[BEEF-vdW on rev-vdW-DF2 geometries] clean (10-10) facet of GaN, ordered monolayer of the thiol C6H5F9S (R-SH → RS* + H*, R = 1H,1H,2H,2H-perfluorohexyl, H* on a surface anion), 3.04 molecules per nm², 1 per cell (remark: this kind of calculation missed its lab check; such changes were mostly too negative): change in work function on coating (the step in the vacuum level, with no band bending) = 0.99 eV
[r2SCAN+rVV10 on rev-vdW-DF2 geometries] adsorbate-free Nb(110) surface, ordered monolayer of the amine C12H27N (R-NH2 → RNH2*, R = dodecyl), 5.21 molecules per nm², 2 per cell (remark: this kind of calculation missed its lab check; such changes were mostly too negative): change in work function on coating = -2.98 eV
[r2SCAN+rVV10 on rev-vdW-DF2 geometries] pristine (0001) surface of hexagonal La2O3, ordered monolayer of the sulfonic acid C12H26O3S (R-SO3H → RSO3* + H*, R = dodecyl, H* on a surface anion), 4.99 molecules per nm², 2 per cell (remark: this kind of calculation missed its lab check; such changes were mostly too negative; includes a rearrangement of the surface): change in work function on coating (the step in the vacuum level, with no band bending) = -1.19 eV
[r2SCAN+rVV10 on rev-vdW-DF2 geometries] adsorbate-free Rh(111) surface, ordered monolayer of the sulfonic acid C8H18O3S (R-SO3H → RSO3* + ½ H2, R = octyl), 4.6 molecules per nm², 2 per cell (remark: this kind of calculation missed its lab check; such changes were mostly too negative): change in work function on coating = -1.40 eV
[rev-vdW-DF2] bare rutile TiO2(110), ordered monolayer of the carboxylic acid C5H10O2 (R-COOH → RCOO* + H*, R = butyl, H* on a surface anion), 3.49 molecules per nm², 2 per cell (remark: this kind of calculation missed its lab check; sensitive to the slab's thickness; such changes were mostly too negative; protons moved, so the layer isn't quite the equation's product): change in work function on coating (the step in the vacuum level, with no band bending) = -1.78 eV
[BEEF-vdW on rev-vdW-DF2 geometries] adsorbate-free Co(0001) surface, ordered monolayer of the alkyne C8H6 (R-C≡CH → RCC* + ½ H2, R = phenyl), 3.81 molecules per nm², 2 per cell (remark: this kind of calculation missed its lab check; such changes were mostly too negative): change in work function on coating = -0.96 eV
[r2SCAN+rVV10 on rev-vdW-DF2 geometries] clean wurtzite ZnO(10-10), ordered monolayer of the phosphonic acid C12H11O3P (R-PO(OH)2 → RPO3H* + H*, R = biphenyl-4-yl, H* on a surface anion), 2.39 molecules per nm², 2 per cell (remark: this kind of calculation missed its lab check; such changes were mostly too negative; protons moved, so the layer isn't quite the equation's product): change in work function on coating (the step in the vacuum level, with no band bending) = -0.01 eV
[BEEF-vdW on rev-vdW-DF2 geometries] clean (100) facet of TiN, ordered monolayer of the alkyne C12H5F17 (R-C≡CH → RCC* + ½ H2, R = 1H,1H,2H,2H-perfluorodecyl), 3.74 molecules per nm², 2 per cell (remark: this kind of calculation missed its lab check; such changes were mostly too negative): change in work function on coating = 2.63 eV